| Formula | Symmetry | Method | Computed energy band gap [eV] |
|---|---|---|---|
| Ta2NbSnSe8 | Pmm2 | r²SCAN-L | 0.00 |